Computed values

Within r2SCAN, Ca5Sn5Zn2 [#71] is found to have a unscreened plasma energy of free electrons of 3.24 eV, a least unscreened plasma energy over polarisations of 2.51 eV, a lowest plasmon of 12.19 eV, a sunlight absorbed by an opaque piece of 47 %, a daylight through a 10 nm film of 21 % and a width of hyperbolic range of 0.00 eV. Within r2SCAN+rVV10, ClHgTe [#12] is found to have a formation energy of -0.50 eV per atom. Within r2SCAN+U, Cl5CsLiU [#15] is found to have an electrons per atom (filled shells, Cs 5p) of 6.0, a band centre from the valence band top (filled shells, Cs 5p) of -8.72 eV, an electrons per atom (filled shells, U 6d) of 1.6, an electrons per atom (filled shells, U 5f) of 3.2, a band centre from the valence band top (filled shells, U 5f) of -0.15 eV and an electrons per atom (filled shells, Cl 3p) of 5.5. γ-In2Se3 [P61] was studied in r2SCAN + SOC, where its r2SCAN gap with the coupling equals 1.47 eV. In the lab, it shows a band gap of 1.81 eV (γ). Within r2SCAN, Ca2N6Ra3Si2 [#15] is found to have a field gradient Vzz (Ca) of 5.85 ×10²¹ V/m², a field gradient's asymmetry (Ca) of 0.48, a quadrupole coupling size (Ca) of 5.77 MHz, a highest NQR line (Ca) of 1.21 MHz, a field gradient Vzz (Si) of 2.79 ×10²¹ V/m² and a field gradient's asymmetry (Si) of 0.30. Within r2SCAN, CIrV2 [#160] is found to have a states at the Fermi level per eV per atom of its element (V 3d) of 0.56, a states at the Fermi level per eV per atom of its element (Ir 5d) of 0.40 and a states at the Fermi level per eV per atom of its element (C 2p) of 0.050. Within r2SCAN+rVV10 shifted to the HSE06 gap, Rb2CdSnSe4 [I-42m] is found to have a refractive index at long wavelengths of 2.32, an electronic permittivity of 5.39, a refractive index at 589 nm of 2.49, a birefringence at long wavelengths of 0.206, a birefringence at 589 nm of 0.242 and an onset of direct absorption at 1 per μm of 2.73 eV. La3MoN5 [#140] was studied in r2SCAN shifted to the HSE06 gap, where its refractive index at long wavelengths equals 2.91, its electronic permittivity equals 8.46, its refractive index at 589 nm equals 3.30, its birefringence at long wavelengths equals 0.096, its birefringence at 589 nm equals 0.248 and its onset of direct absorption at 1 per μm equals 2.13 eV. Within HSE06, Ba2Fe11Ge2O22 [#164] is found to have a calculated band gap of 0.00 eV. Ga4PtRu2 [#139] was studied in r2SCAN, where its mean Bader basin volume (Ru) equals 17.8 Å³, its mean Bader basin volume (Pt) equals 19.6 Å³ and its mean Bader basin volume (Ga) equals 12.8 Å³. GeMnO [#31] was studied in r2SCAN, where its nearest neighbours (Ge–O) equals 1.94 Å and its nearest neighbours (Mn–O) equals 2.07 Å. Within r2SCAN, niobium nitride [#189] is found to have a field gradient Vzz (N) of -1.11 ×10²¹ V/m², a field gradient's asymmetry (N) of 0.39, a quadrupole coupling size (N) of 0.547 MHz and a highest NQR line (N) of 0.463 MHz.